First-principles data

crystal & symmetry & case & method & remark & result \\
\hline
HgCd4SSe4 & Imm2 & neutral interstitial selenium (Se_i), vs. pure elements, 30 atoms/cell & HSE06 & doubtful: it includes the strain energy of another functional's geometry & defect formation energy 1.68 eV \\
Cr3Si-type PtMo3 & - & - & AM05 & - & density of states within about 0.4 eV of the Fermi level 0.954 states/eV per atom; shear modulus (Hill average) 97.66 GPa; Young's modulus (Hill average) 264.0 GPa; elastic constant C11 546.0 GPa; elastic constant C12 172.4 GPa; elastic constant C44 61.30 GPa \\
VNa3O3S & R3c & nitrogen at the sulfur position (N_S), sublattice concentration 1/4 & HSE06 & doubtful: it includes the strain energy of another functional's geometry & substitution energy 3.77 eV \\
ZnAl2Ir6Nb3Ca3 & F222 & - & r²SCAN & - & density 9.636 g/cm³; mean distance to the nearest neighbour 2.675 Å; lattice constant a 5.880 Å; lattice constant b 11.12 Å; lattice constant c 17.62 Å; mean distance from Al to its 4 nearest neighbours 2.543 Å \\
ZnCd7Se5Te3 & Pm & phosphorus at the selenium position (P_Se) (site 2 of 5), sublattice concentration 1/10 & GGA-PBEsol & doubtful: the moment doesn't fit the electron count, so bands are partly filled on this k-mesh & net spin moment of the cell 0.504 μB; largest spin moment on one atom 0.120 μB \\
CrSi4P4 & P1 & neutral phosphorus vacancy (V_P) (site 3 of 4), supercell size: 36 atoms & HSE06 & - & density of states within about 0.4 eV of the Fermi level 0.133 states/eV per atom; spin polarisation near the Fermi level -59.09 %; net spin moment of the cell 11 μB; largest spin moment on one atom 3.146 μB \\
Ba3Hf2MnO9 & P-3m1 & - & LDA+U & - & largest spin moment on one atom 2.993 μB \\
fluorite-type Al2Au & - & silicon at the aluminum position (Si_Al), sublattice concentration 1/16 & rSCAN & - & density of states within about 0.4 eV of the Fermi level 0.266 states/eV per atom \\
In6AlGa3P10 & Pm & - & GGA-PBEsol & - & mean electron mass 0.09 electron masses \\
MoGeSi & P4/nmm & - & r²SCAN & - & volume 15.0 Å³ per atom \\
Al2CS & I-42d & (110) face, 5.3 Å thin film & WC & doubtful: it includes the strain energy of another functional's geometry & surface energy 1.63 J/m² \\
RhCsSe2 & P-3m1 & (11-20) face, 5.8 Å thin film & r2SCAN+D3(BJ)-ATM & - & surface energy 0.64 J/m² \\
SnZnCu2O4 & Pmm2 & gallium at the zinc position (Ga_Zn), sublattice concentration 1/4 & rVV10 & - & largest spin moment on one atom 0.528 μB \\
Sn4AuK3 & Pmmn & neutral tin vacancy (V_Sn) (site 2 of 2), vs. pure elements, 32 atoms/cell & r²SCAN & - & defect formation energy 1.53 eV \\
Sn2InNi3 & P6/mmm & gallium at the indium position (Ga_In), sublattice concentration 1/6 & BEEF-vdW & - & density of states within about 0.4 eV of the Fermi level 0.465 states/eV per atom \\
Pt2Mg5Ba & Immm & (100) face, 10.8 Å thin film & HISS & doubtful: it includes the strain energy of another functional's geometry & surface energy 0.82 J/m² \\
Hf2Pd9Sn & P4/mmm & Zr substituting for Hf, 1 in 4 & r2SCAN+SOC & doubtful: it includes the strain energy of another functional's geometry & substitution energy 0.17 eV \\
Cu7Si & Fm-3m & neutral copper vacancy (V_Cu) (next to 10 Cu and 2 Si), 32-atom host supercell, Si-rich regime & MS1 & doubtful: it includes the strain energy of another functional's geometry & defect formation energy 1.09 eV \\
AuCa2N & Cmcm & (110) face, 10.3 Å thin film & r²SCAN & - & electron affinity 2.38 eV \\
Cd2Mg2S3Se & Pmmm & - & r2SCAN+D4 & - & energy of formation -1.18 eV per atom \\
CoFeVTi & F-43m & (110) face, 8.2 Å thin film & GGA-PBEsol & - & density of states within about 0.2 eV of the Fermi level 0.904 states/eV per atom; spin polarisation near the Fermi level 28.93 %; largest spin moment on one atom 0.795 μB \\
Pt2Pd13 & P-1 & - & HISS & - & density of states within about 0.4 eV of the Fermi level 1.198 states/eV per atom \\
MoAs2 & Cmc21 & neutral molybdenum vacancy (V_Mo), 36-atom host supercell, As-rich regime & HSE06 & doubtful: it includes the strain energy of another functional's geometry & defect formation energy 1.50 eV \\
TiMo11 & Cmmm & (010) surface, 19.9 Å film & r²SCAN & - & density of states within about 0.2 eV of the Fermi level 0.610 states/eV per atom \\
InBaP & Pnma & - & r²SCAN & - & density of states within about 0.4 eV of the Fermi level 0.166 states/eV per atom \\
Pb3SeTe2 & Pmmn & (010) surface, 6.4 Å film & r²SCAN & - & ionization potential 4.62 eV \\
ordered Al0.75Ga0.25N & I-42m & - & r²SCAN & - & volume 10.7 Å³ per atom \\
Pd5Fe4 & I4/mmm & (100) face, 8.0 Å thin film & r²SCAN & - & net moment 1.60 μB per atom \\
Sn2Ag4La3Ge2 & C2/m & (110) face, 19.4 Å thin film & HSE06 & - & density of states within about 0.2 eV of the Fermi level 0.333 states/eV per atom \\
trigonal Se & P3121 & Mo substituting for Se, 3.7% Mo & PBEsol+SOC & doubtful: the moment doesn't fit the electron count, so bands are partly filled on this k-mesh & net spin moment of the cell 0.996 μB; largest spin moment on one atom 0.787 μB; largest orbital moment on one atom, in size 0.003 μB \\
In3Ag3Mg & R-3 & (0001) face, 11.1 Å thin film & r2SCAN+SOC & - & work function 4.23 eV \\
ordered PdSe0.5Te1.5 & P21 & - & rVV10 & - & volume 24.7 Å³ per atom \\